compound & space group & system & theory & remark & result \\
\hline
Bi$_2$SeTe$_2$ & - & nanosheet, bilayer, parallel stacking, Te over Se & DFT-PBE & doubtful & VBM depth below vacuum 5.76 eV \\
CuAl$_2$S$_4$ & - & nanosheet, parallel-stacked bilayer, S on top of S & PBE+D3(BJ) & - & a-axis lattice constant 3.544 Å; average nearest-neighbor distance 2.259 Å; thickness d from the bottommost to the topmost atom 21.62 Å; interlayer separation d (center to center) 12.48 Å \\
NbSTe & R3m, rhombohedral & - & PBE+D3(BJ) & - & electronic density of states near the Fermi level (within about 0.4 eV) 0.766 states/eV per atom \\
HfSnCl$_8$ & P2, monoclinic & periodic 1/1 multilayer & HSE06@PBE & - & calculated band gap 3.84 eV \\
Bi$_2$S$_3$ & - & nanosheet, bilayer, 180° twist, S on top of S & HSE06@PBE & - & calculated band gap 1.56 eV \\
WO$_2$ & - & nanosheet, bilayer, 180° twist, O on top of O & DFT (LDA) & - & VBM depth below vacuum 6.55 eV \\
MnFe$_2$Co & P$\bar{6}$m2, hexagonal & - & RPBE & doubtful & mean atomic volume 11.1 Å3/atom \\
SrMg$_2$N$_2$ & P$\bar{3}$m1, trigonal & - & PET-OMat-S (machine-learned potential) & - & mean atomic volume 14.7 Å3/atom \\
SnSSe & - & nanosheet & PET-MAD-S 1.6+D3(BJ) (machine-learned potential) & - & formation energy from the elements -0.43 eV per atom \\
Sr2SeSO6 & Pm & 1 + 1 superlattice & DFT (r2SCAN) & - & mean atomic volume 14.7 Å3/atom \\
Zn$_4$P$_2$IBr & P3m1, trigonal & periodic 1/1 multilayer & PET-OMat-S+D3(BJ) (machine-learned potential) & - & isotropic shear modulus μ (Hill approximation) 11.71 GPa; polycrystalline Young's modulus (Hill) 31.49 GPa; stiffness matrix element C11 91.00 GPa; stiffness matrix element C12 42.10 GPa; stiffness matrix element C13 9.80 GPa; stiffness matrix element C33 39.14 GPa \\
InGaS2 & - & sheet, two layers, parallel, S over S & DFT-PBE & - & calculated minimum direct band gap 1.619 eV \\
Ag$_2$InSn & P2/m, monoclinic & periodic 1/1 multilayer & DFT-PBE & - & calculated band gap 0.00 eV \\
MoTeSe & R3m & - & PET-MAD-S 1.6+D3(BJ) (machine-learned potential) & - & formation energy from the elements -0.51 eV per atom \\
TiW$_2$ & Fmmm, orthorhombic & - & DFT-PBEsol & - & a-axis lattice constant 3.138 Å; b-axis length 4.489 Å; c-axis lattice parameter 13.34 Å; theoretical density 14.69 g/cc; average nearest-neighbor distance 2.711 Å; mean Ti–neighbor distance (8 nearest neighbors) 2.735 Å \\
In$_3$GaAs$_2$P$_2$ & R3m, rhombohedral & periodic 1/1 multilayer & DFT-PBEsol & - & theoretical density 5.121 g/cc; average nearest-neighbor distance 2.498 Å; a-axis lattice constant 4.154 Å; c-axis lattice parameter 40.74 Å; mean P–neighbor distance (4 nearest neighbors) 2.520 Å; mean As–neighbor distance (4 nearest neighbors) 2.571 Å \\